Computed values

Crystal & Space group & System & measured & Method & Remark & Result \\
\hline
half-Heusler IrMnSb & F-43m, No. 216 & uniaxial strain ∥ [001]: -2.4% & - & PBEsol & - & density 11.24 g/cm³; mean distance to the nearest neighbour 2.607 Å; shortest distance from Sb to its first shell of neighbours 2.607 Å; longest distance from Sb to its first shell of neighbours 2.607 Å; mean transverse strain 0.941 % \\
MgN$_{2}$Si & P3m1, No. 156 & - & MgN2Si (Pna21): density 3140 kg/m³, or 3.14 g/cm³ (ceramic, 300 K) & PBE & - & density 3.011 g/cm³; mean distance to the nearest neighbour 1.793 Å; lattice constant a 3.107 Å; lattice constant c 5.306 Å; mean distance from the Si site to its first shell of neighbours 1.647 Å \\
chalcopyrite BeP$_{2}$Sn & - & - & - & PBEsol & - & density 4.034 g/cm³; mean distance to the nearest neighbour 2.259 Å; lattice constant a 5.373 Å; lattice constant c 10.82 Å; mean distance from the Be site to its 4 nearest neighbours 2.174 Å \\
GaO$_{3}$Sc & Pm-3m, No. 221 & - & - & PBEsol & - & density 4.168 g/cm³; mean distance to the nearest neighbour 2.175 Å; lattice constant a 4.017 Å; mean distance from the Ga site to its 12 nearest neighbours 2.840 Å \\
NbAl & R-3m & - & - & PBE & - & density 5.731 g/cm³; mean distance to the nearest neighbour 2.890 Å; lattice constant a 2.924 Å; lattice constant c 14.07 Å; mean distance from the Nb site to its 12 nearest neighbours 2.907 Å \\
CrVP2 & Imm2 & - & - & PBE & - & density 5.321 g/cm³; mean distance to the nearest neighbour 2.356 Å; lattice constant a 3.081 Å; lattice constant b 3.148 Å; lattice constant c 10.61 Å; mean distance from the Cr site to its 6 nearest neighbours 2.353 Å \\
HgPb$_{3}$S$_{3}$Se & Pm, No. 6 & - & - & PBEsol & - & density 6.765 g/cm³; mean distance to the nearest neighbour 2.720 Å; lattice constant a 6.038 Å; lattice constant b 4.569 Å; lattice constant c 8.874 Å; β of the conventional cell 90.44 ° \\
AlGaSe3 & R32 & - & - & PBEsol & - & density 5.317 g/cm³; mean distance to the nearest neighbour 2.526 Å; lattice constant a 6.442 Å; lattice constant c 17.40 Å; mean distance from the Se site to its 4 nearest neighbours 2.575 Å \\
CoMgO$_{8}$Ti$_{4}$ & F-43m, No. 216 & - & - & PBEsol & - & density 4.521 g/cm³; mean distance to the nearest neighbour 1.965 Å; lattice constant a 8.395 Å; mean distance from the Ti site to its 6 nearest neighbours 2.028 Å \\
Si$_{2}$TaTi & Cmmm, No. 65 & - & - & r²SCAN & - & density 7.814 g/cm³; mean distance to the nearest neighbour 2.571 Å; lattice constant a 3.561 Å; lattice constant b 4.530 Å; lattice constant c 7.508 Å; mean distance from the Ta site to its 12 nearest neighbours 2.824 Å \\
CF$_{2}$Sc$_{2}$ & P-3m1, No. 164 & - & - & PBEsol & - & density 3.663 g/cm³; mean distance to the nearest neighbour 2.202 Å; lattice constant a 3.261 Å; lattice constant c 6.885 Å; mean distance from the Sc site to its 7 nearest neighbours 2.357 Å \\
HfN$_{3}$Ti$_{2}$ & C2/m, No. 12 & C2/m ordering & - & PBE & - & density 8.444 g/cm³; mean distance to the nearest neighbour 2.152 Å; lattice constant a 5.348 Å; lattice constant b 9.271 Å; lattice constant c 5.320 Å; β of the conventional cell 109.5 ° \\
Te2MoO9 & Cmmm & - & - & PBE & - & density 4.581 g/cm³; mean distance to the nearest neighbour 1.915 Å; lattice constant a 7.319 Å; lattice constant b 12.83 Å; lattice constant c 3.823 Å; mean distance from the Te site to its 6 nearest neighbours 1.928 Å \\
AgNbS$_{3}$ & R-3, No. 148 & R3-ordered, unlike-pair fraction 38% & - & PBEsol & - & density 5.040 g/cm³; mean distance to the nearest neighbour 2.386 Å; lattice constant a 6.179 Å; lattice constant c 35.50 Å \\
Pb3ZnSeTe3 & R3m & - & - & PBE & - & density 5.922 g/cm³; mean distance to the nearest neighbour 2.886 Å; lattice constant a 4.466 Å; lattice constant c 55.95 Å; mean distance from the Pb site to its 4 nearest neighbours 3.145 Å \\
CaCrO$_{2}$ & P4/mmm, No. 123 & - & - & PBE & - & density 4.229 g/cm³; mean distance to the nearest neighbour 2.097 Å; lattice constant a 3.910 Å; lattice constant c 3.187 Å; mean distance from the Ca site to its 8 nearest neighbours 2.522 Å \\
C$_{3}$Si$_{3}$Sn$_{2}$Zr$_{2}$ & P3m1, No. 156 & - & - & rev-vdW-DF2 & - & density 5.434 g/cm³; mean distance to the nearest neighbour 2.143 Å; lattice constant a 3.203 Å; lattice constant c 18.58 Å; mean distance from the Zr site to its first shell of neighbours 2.804 Å \\
CaZn$_{5}$ & P6/mmm, No. 191 & - & a = 5.427, c = 4.199 Å (CaCu5 type) & PBE & - & density 5.713 g/cm³; mean distance to the nearest neighbour 2.707 Å; lattice constant a 5.401 Å; lattice constant c 4.222 Å; mean distance from the Zn site to its first shell of neighbours 2.650 Å \\
ordered In$_{0.5}$Ga$_{0.25}$Al$_{0.25}$As & R3m, No. 160 & - & - & PBEsol & - & density 5.099 g/cm³; mean distance to the nearest neighbour 2.513 Å; lattice constant a 4.160 Å; lattice constant c 40.82 Å; mean distance from the As site to its 4 nearest neighbours 2.550 Å \\
bcc Fe & - & - & density 7.874 g/cm³ (alpha), a = 2.86 Å (α, bcc, 293 K) & r²SCAN & - & density 7.909 g/cm³; mean distance to the nearest neighbour 2.479 Å; lattice constant a 2.862 Å; mean distance from the Fe site to its 8 nearest neighbours 2.479 Å \\
GaGeInTe$_{4}$ & I-4m2, No. 119 & - & - & PBEsol & - & density 6.468 g/cm³; mean distance to the nearest neighbour 2.825 Å; lattice constant a 5.848 Å; lattice constant c 11.52 Å; mean distance from the Ga site to its 6 nearest neighbours 2.876 Å \\
Cd2SSe & Cm & - & - & PBE & - & density 5.007 g/cm³; mean distance to the nearest neighbour 2.597 Å \\
ordered PbSe$_{0.4}$Te$_{0.6}$ & R3m, No. 160 & - & - & PBE & - & density 6.018 g/cm³; mean distance to the nearest neighbour 3.000 Å; lattice constant a 4.468 Å; lattice constant c 75.50 Å; mean distance from the Pb site to its 4 nearest neighbours 3.127 Å \\
Cu$_{3}$O$_{4}$Zn & I4mm, No. 107 & - & - & PBE+D3(BJ) & - & density 5.626 g/cm³; mean distance to the nearest neighbour 1.945 Å; lattice constant a 5.458 Å; lattice constant c 6.341 Å; mean distance from the Cu site to its 4 nearest neighbours 1.943 Å \\
MnO$_{4}$Os & Cmmm, No. 65 & - & - & PBEsol & - & density 8.692 g/cm³; mean distance to the nearest neighbour 1.894 Å; lattice constant a 6.382 Å; lattice constant b 6.613 Å; lattice constant c 2.799 Å; mean distance from the Os site to its 6 nearest neighbours 1.971 Å \\
MgCuO2 & Ama2, no. 40 & - & - & PBE & - & density 3.944 g/cm³; mean distance to the nearest neighbour 1.962 Å; lattice constant a 6.473 Å; lattice constant b 7.924 Å; lattice constant c 7.871 Å; mean distance from the Cu site to its 4 nearest neighbours 1.990 Å \\
Ge$_{3}$HfSi$_{3}$W$_{2}$ & I4mm, No. 107 & - & - & r²SCAN & - & density 10.43 g/cm³; mean distance to the nearest neighbour 2.657 Å; lattice constant a 3.286 Å; lattice constant c 25.00 Å; mean distance from the Hf site to its 10 nearest neighbours 2.833 Å \\
α-quartz-type CO$_{2}$ & - & - & CO2 (cubic, Pa-3): density 1.56 g/cm³ (194 K) & PBEsol & - & density 3.397 g/cm³; mean distance to the nearest neighbour 1.394 Å; lattice constant a 4.028 Å; lattice constant c 4.593 Å; shortest distance from C to another atom 1.394 Å \\
Ge2SSe & Amm2 & - & - & r²SCAN+rVV10 & - & density 4.982 g/cm³; mean distance to the nearest neighbour 2.421 Å; lattice constant a 3.933 Å; lattice constant b 3.934 Å; lattice constant c 11.04 Å; mean distance from the Ge site to its 5 nearest neighbours 2.710 Å \\
AlW & Cmm2, No. 35 & - & - & PBEsol & - & density 11.38 g/cm³; mean distance to the nearest neighbour 2.669 Å; lattice constant a 3.215 Å; lattice constant b 4.406 Å; lattice constant c 13.03 Å; mean distance from the Al site to its first shell of neighbours 2.866 Å \\
V2HfMoS8 & Cmmm & - & - & PBE & - & density 4.538 g/cm³; mean distance to the nearest neighbour 2.356 Å; lattice constant a 8.245 Å; lattice constant b 8.333 Å; lattice constant c 6.740 Å; mean distance from the S site to its 3 nearest neighbours 2.410 Å \\
PdSiV & P-62m, No. 189 & - & - & PBE & not the ground state & density 7.194 g/cm³; mean distance to the nearest neighbour 2.464 Å; lattice constant a 6.281 Å; lattice constant c 3.759 Å; mean distance from the Pd site to its 4 nearest neighbours 2.424 Å \\